DFT results

KRbF4 in Cmmm | vdW-DF3-opt2 (remark: doubtful: the cell and its end members may not have kept one structure) | mixing energy relative to RbF2 and KF2 in the I4/mmm structure 8.047 meV/atom